First-principles data

compound; case; functional; remark; result
amorphous Ga-Zn oxide (Ga:Zn = 1:2); "H atom (neighbours Zn at 1.63 Å (which has 3 O), Zn at 1.90 Å (3 O); nearest O at 2.60 and 2.67 Å) at an O vacancy holding one H (charge -1; as H on metal; the missing O was bonded to 1 Ga and 3 Zn; nearest metals Zn at 1.8 Å, Zn at 1.9 Å, Ga at 2.3 Å, Zn at 2.4 Å and Zn at 3.3 Å)"; DFT (r2SCAN); "such values missed their lab check, which had only other elements; a learned potential made the glass; metals trap two of the electrons, and in HSE06 such forms are almost never as stable as charge +1; includes a lasting rearrangement of the glass"; "quadrupole coupling C_Q of ²H 0.061 MHz; field-gradient asymmetry η 0.24"
reaction Rh(hfac)(CO)₂* → Rh(CF₃C(O)CC(CF₃)O)(CO)₂* + H* on Rh(111) precovered with 7.6 O per nm²; 1.57 nm² cell, hfac: hexafluoroacetylacetonate; harmonic transition-state theory on RPBE//rev-vdW-DF2; "the layer rearranges into a higher form than its reference, and a lower one may exist; the layer has a lower arrangement that the search missed; the barrier may be too high, as the path starts above the reactants' lowest state; the surface itself rearranges; the search may have missed a lower arrangement of the layer; may be too fast, as any rise to the separated fragments isn't counted; the reactant is unbound in this method, so this means little"; "log10 of the forward rate constant in s⁻¹ (200 °C) -21.8; log10 of the forward rate constant in s⁻¹ (300 °C) -15.8; log10 of the forward rate constant in s⁻¹ (400 °C) -11.6"